{"compound": "K2Ni2(PO4)3", "space_group": "P2_12_12_1, no. 19", "method": "r²SCAN", "formation energy per atom [eV per atom]": -1.95}